DFT results

reaction Rh(EtCp)(chd)* → Rh(cyclo[C(CHCH3)CHCHCHCH])(chd)* + H* on Rh(111) precovered with 7.6 O per nm², 1.57 nm² cell, chd: 1,3-cyclohexadiene / rev-vdW-DF2 (remark: this method missed its lab check on clean surfaces' barriers; the layer has a lower arrangement that the search missed; the barrier may be too high, as the path starts above the reactants' lowest state; counts from the reactant's rearranged layer; the top may be too high, as its layer is in a higher form than the reactant's; the search may have missed a lower arrangement of the layer; it binds differently on the clean surface) / change in apparent activation energy relative to the clean surface, both measured from the gas phase 0.60 eV
the reaction TaI* → Ta* + I* on Al-terminated Al3Ta(110) precovered with 9.3 C per nm², 1.4 nm² cell / optB88-vdW//rev-vdW-DF2 (remark: the same calculation in rev-vdW-DF2 missed its lab check on clean surfaces' barriers; the layer has a lower arrangement that the search missed; the surface itself rearranges; counts from the reactant's rearranged layer; the search may have missed a lower arrangement of the layer; may include a further rebuilding of the surface) / change in apparent activation energy relative to the clean surface, both measured from the gas phase -2.25 eV
elementary step *H$_2$O → *OH + *H on Ir(111) in the presence of 1.9 adsorbed MeCp per nm², in-plane cell area 1.61 nm² / RPBE//rev-vdW-DF2 (remark: it binds differently on the clean surface; the clean surface's cell may differ in width) / change in apparent activation energy relative to the clean surface, both measured from the gas phase 0.08 eV
surface reaction Ru(dmbd)(CO)$_3$* -> Ru(CH$_3$C(CH$_2$)C(CH$_2$)CH$_2$)(CO)$_3$* + H* over the (10-15) facet of Ru precovered with 5.9 CO per nm², 1.69 nm² cell, dmbd: 2,3-dimethylbutadiene / rev-vdW-DF2 (remark: this method missed its lab check on clean surfaces' barriers; the clean surface was searched harder than the layer) / change in apparent activation energy relative to the clean surface, both measured from the gas phase 0.40 eV